Computed values

Crystal  System  Functional  Remark  Result
the aqueous cleavage of the Al-O bond of Al(OH)2(H2O)-OAl(OH)2(H2O) (a cluster model of Al2O3) by NH3  3 further explicit waters, etchant at 1 mol/L, a path on which the metal first binds the new group  ωB97M-V/C-PCM//B3LYP-D4  this method missed its lab check; the metal has fewer neighbors than in many solids, so may react far more easily than its film; the metal may hold too few waters; ωB97M-V's barriers on metals are below measured ones; forms with a further bridge, which can be much lower, were left out  Gibbs energy of activation at 25 °C taken as the largest increase from the reactants or any preceding minimum 53.0 kJ/mol; per-bond log10 TST rate (rate in s⁻¹) for 1 M etchant at T = 25 °C 3.5
Nb–O bond cleavage in NbO(OH)2-ONbO(OH)2 (a cluster model of Nb2O5) by HF together with H3O⁺ in aqueous solution  3 additional explicit water molecules, 1 M preassociated etchant, incoming ligand binds to the metal first  ωB97M-V/SMD//B3LYP-D4  this method missed its lab check; the metal has fewer neighbors than in many solids, so may react far more easily than its film; the metal may hold too few waters; ωB97M-V's barriers on metals are below measured ones; forms with a further bridge, which can be much lower, were left out  Gibbs energy of activation at 25 °C taken as the largest increase from the reactants or any preceding minimum 33.5 kJ/mol; log10 of the pseudo-first-order Eyring rate constant per bond in s⁻¹ at 25 °C and 1 mol/L preassociated etchant 6.9
reaction of OH⁻(aq) with the low-k SiOCH model cluster Si(CH$_3$)$_2$(OH)-OSiH$_3$ that cleaves the Si–O bond  associative pathway, 3 additional explicit waters, etchant concentration 1 mol/L  ωB97M-V/SMD//B3LYP-D4  this method missed its lab check  Gibbs energy of activation at 25 °C taken as the largest increase from the reactants or any preceding minimum 61.2 kJ/mol; per-bond log10 TST rate (rate in s⁻¹) for 1 M etchant at T = 25 °C 2.1; log10 of the dilute-limit bimolecular TST rate constant per bond in M⁻¹ s⁻¹ at 25 °C 2.6
aqueous-phase Ge–H bond breaking induced by OH⁻ in the Ge(GeH$_3$)$_2$(SiH$_3$)–H cluster representing SiGe  direct mechanism with no adduct intermediate, 3 additional explicit waters, etchant concentration 1 mol/L  r²SCAN-D4/SMD//B3LYP-D4  this method missed its lab check; ωB97M-V's barriers for Ge and SiGe are far above those from measured etch rates  Gibbs energy of activation at 25 °C taken as the largest increase from the reactants or any preceding minimum 123.1 kJ/mol; per-bond log10 TST rate (rate in s⁻¹) for 1 M etchant at T = 25 °C -8.8
aqueous cleavage of the Si-N bond of Si(OH)3-N(SiH3)2 (a cluster model of silicon nitride) by water (helped by NH4⁺)  associative pathway, 3 additional explicit waters, etchant concentration 1 mol/L  ωB97M-V/SMD//B3LYP-D4  this method missed its lab check; ωB97M-V's Si-N barriers are far below those from measured etch rates  Gibbs energy of activation at 25 °C taken as the largest increase from the reactants or any preceding minimum 99.1 kJ/mol; per-bond log10 TST rate (rate in s⁻¹) for 1 M etchant at T = 25 °C -4.6; log10 of the dilute-limit bimolecular TST rate constant per bond in M⁻¹ s⁻¹ at 25 °C -4.6
the aqueous cleavage of the Ge-Ge bond of GeH2F-GeH3 (a cluster model of germanium) by water  3 further explicit waters, in pure water, associative path  PBE0-D3(BJ)/SMD//B3LYP-D4  this method missed its lab check; ωB97M-V's barriers for Ge and SiGe are far above those from measured etch rates  Gibbs energy of activation at 25 °C taken as the largest increase from the reactants or any preceding minimum 144.8 kJ/mol; lg(k/s⁻¹) per bond from Eyring theory in pure H2O at 25 °C -12.6
aqueous cleavage of the Ga-N bond of [Ga(OH)3-NH2]⁻ (a cluster model of GaN in an alkali) by HF with H3O⁺  1 M pre-complexed etchant, +3 explicit H2O, new metal-ligand bond forms first  LC-ωPBE-D3(BJ)/SMD//B3LYP-D4  this method missed its lab check; the metal has fewer neighbors than in many solids, so may react far more easily than its film; the metal may hold too few waters; ωB97M-V's barriers on metals are below measured ones  Gibbs energy of activation at 25 °C taken as the largest increase from the reactants or any preceding minimum 38.2 kJ/mol; log10 of the pseudo-first-order Eyring rate constant per bond in s⁻¹ at 25 °C and 1 mol/L preassociated etchant 6.1
aqueous scission of the indium–oxygen bond in In(OH)F(H$_2$O)-OIn(OH)$_2$(H$_2$O) (a molecular model for In$_2$O$_3$) by HF in the presence of H$_3$O⁺  1 M pre-complexed etchant, +3 explicit H2O, new metal-ligand bond forms first  r²SCAN-D4/SMD//B3LYP-D4  this method missed its lab check; the metal has fewer neighbors than in many solids, so may react far more easily than its film; the metal may hold too few waters; ωB97M-V's barriers on metals are below measured ones; forms with a further bridge, which can be much lower, were left out  Gibbs energy of activation at 25 °C taken as the largest increase from the reactants or any preceding minimum 44.5 kJ/mol; log10 of the pseudo-first-order Eyring rate constant per bond in s⁻¹ at 25 °C and 1 mol/L preassociated etchant 5.0
reaction of the HF$_2$⁻ anion with Sc(OH)F(H$_2$O)–OSc(OH)$_2$(H$_2$O) (model compound for Sc$_2$O$_3$) that cleaves the Sc–O linkage in water  3 added explicit waters, c(etchant) = 1 mol/L, via initial addition of the new group to the metal  PBE0-D3(BJ)/SMD//B3LYP-D4  this method missed its lab check; the metal has fewer neighbors than in many solids, so may react far more easily than its film; the metal may hold too few waters; ωB97M-V's barriers on metals are below measured ones; forms with a further bridge, which can be much lower, were left out  Gibbs energy of activation at 25 °C taken as the largest increase from the reactants or any preceding minimum 45.3 kJ/mol; per-bond log10 TST rate (rate in s⁻¹) for 1 M etchant at T = 25 °C 4.9
aqueous cleavage of the B-O bond of B(OH)2-OSi(OH)3 (a cluster model of borosilicate glass) by H2O2 (keeping its O-O bond)  associative pathway, 3 additional explicit waters, etchant concentration 1 mol/L  ωB97M-V/C-PCM//B3LYP-D4  this method missed its lab check  Gibbs energy of activation at 25 °C taken as the largest increase from the reactants or any preceding minimum 68.8 kJ/mol; per-bond log10 TST rate (rate in s⁻¹) for 1 M etchant at T = 25 °C 0.7
the aqueous cleavage of the Si-O bond of Si(OSiH3)(OH)2-OSiH3 (a cluster model of SiO2) by HF  no further explicit waters, etchant at 1 mol/L, associative path  DLPNO-CCSD(T)/CBS//B3LYP-D4 plus ωB97M-V/SMD solvation  this method missed its lab check  Gibbs energy of activation at 25 °C taken as the largest increase from the reactants or any preceding minimum 110.8 kJ/mol; per-bond log10 TST rate (rate in s⁻¹) for 1 M etchant at T = 25 °C -6.6
oxidation of the Ga–As bond in the GaAs cluster model Ga(OH)$_2$(H$_2$O)-AsH$_2$ by H$_2$O$_2$ in aqueous solution  1 further explicit water, etchant at 1 mol/L, multistep oxidation  PBE0-D3(BJ)/SMD//B3LYP-D4  this method missed its lab check; B3LYP-D4 and ωB97M-V disagree, so the saddle may be misplaced; the metal has fewer neighbors than in many solids, so may react far more easily than its film; the metal may hold too few waters; ωB97M-V's barriers on metals are below measured ones  Gibbs energy of activation at 25 °C taken as the largest increase from the reactants or any preceding minimum 90.4 kJ/mol; per-bond log10 TST rate (rate in s⁻¹) for 1 M etchant at T = 25 °C -3.0